Formula; Symmetry; System; Method; Remark; Result
Sr3Fe3Si2SbO14; P321; spins parallel; WC; -; magnetic moment 0.65 μ_B/atom
AlInSb2; R3m; +2% (0001) biaxial strain; r2SCAN meta-GGA; without LO-TO splitting; highest-frequency Γ mode without LO–TO splitting 307 1/cm
Cd2Hg2MgTe5; Imm2; -; r²SCAN0; -; theoretical electronic band gap 1.80 eV
MgTaCo2; Fm-3m; -; PBEsol+DMFT; -; "largest local d moment surviving at long times in the paramagnet 0.342 Bohr magnetons; largest unscreened (instantaneous) d-shell local moment 1.416 Bohr magnetons; quasiparticle mass enhancement 1.593"
Al2Ru7; P-3m1; -; PET-OMat-S (machine-learned potential); -; "elastic stiffness constant C44 74.01 GPa; Voigt-Reuss-Hill Poisson ratio ν_VRH 0.327; polycrystalline longitudinal sound velocity 5.985 km/s; transverse wave speed cT in a polycrystalline solid 3.034 km/s; Debye characteristic temperature from elastic data 419.9 K"
Fe7Ni2Pd2Re3; P4mm; -; HSE06 hybrid DFT; -; theoretical electronic band gap 0.00 eV
Ag2Ga2Pr; I4/mmm; -; PET-OMat-S (machine-learned potential); without LO-TO splitting; highest-frequency Γ mode without LO–TO splitting 216 1/cm
PPbPt5; P4/mmm; +2.4% (110) biaxial strain; r²SCAN+rVV10; -; average volume per atom 16.8 Å^3/atom
Cu2SnTe3; Imm2; at a pressure of 3 GPa; HSE12s; doubtful; theoretical smallest direct gap 0.511 eV
Bi3RuSc2O9; P-3m1; on the lattice of Bi3RuFe2O9; GAM; -; "density of states N(E) averaged over approximately EF ± 0.4 eV 0.292 states/eV per atom; spin polarization near EF -64.39 %; maximum local spin moment 1.018 Bohr magnetons"
Hg2S2SeZn; Cmc2_1; -; Stillinger-Weber (force field); -; incompressibility 69 GPa
N2TaW; P-3m1; -; DFT (PBEsol); -; average volume per atom 10.3 Å^3/atom